1. BaIr2PdGa4 [R-3m]: optB88-vdW (remark: doubtful: it includes the strain energy of another functional's geometry) ΔE_f -0.47 eV/atom